DFT results

With r2SCAN+rVV10, we obtain for C₈H₁₀N₄NiO₆S₂ [P1̄] a N 2p orbital occupancy per atom of 3.6, a centre of gravity of the occupied N 2p states with respect to the top of the valence band of -6.73 eV, a H 1s orbital occupancy per atom of 0.5, a centre of gravity of the occupied H 1s states with respect to the top of the valence band of -7.85 eV, a S 3p orbital occupancy per atom of 4.4 and a centre of gravity of the occupied S 3p states with respect to the top of the valence band of -1.99 eV.
Calculations on La1 Pt2 Zn1 [Pmmn] with DFT (r2SCAN) yield a mean Bader atomic volume of lanthanum of 21.3 Å3, a mean Bader atomic volume of platinum of 24.0 Å3 and a mean Bader atomic volume of zinc of 13.8 Å3.
With DFT (r2SCAN), we obtain for Zr5TiN6 [C2/m] a ⟨q_Bader⟩(Zr) of 2.00 e, a ⟨q_Bader⟩(Ti) of 1.75 e and a ⟨q_Bader⟩(N) of -1.96 e.
With DFT (r2SCAN), we obtain for Au4 Mg2 Sc1 Y1 [R3̄m] an Y 4d orbital occupancy per atom of 2.5, an occupied Y 4d band center relative to the Fermi level of -2.63 eV, a Sc 3d orbital occupancy per atom of 2.0, an occupied Sc 3d band center relative to the Fermi level of -2.46 eV, an Au 5d orbital occupancy per atom of 9.7 and an occupied Au 5d band center relative to the Fermi level of -5.00 eV.
Calculations on Mg2 O6 Ru1 Zn1 [R3] with DFT (r2SCAN) yield a (ρλ)_max (worst transport axis) of 83.4 ×10⁻¹⁶ Ω m² and a spin polarization of the current of 100 %.
Calculations on K2 O5 Ti1 Zr1 [Cmc2₁] with DFT (r2SCAN) yield a NN Ti–O separation of 1.72 angstrom, a NN Zr–O separation of 2.00 angstrom and a NN K–O separation of 2.59 angstrom.
Calculations on trifluorophosphine sulfide [P2₁/c] with r2SCAN+rVV10 yield a calculated direct gap E_g^dir of 5.44 eV.
With r2SCAN+rVV10, we obtain for As2 Ba4 Te1 [I4₁/amd] a CBM effective mass of 0.34 mₑ.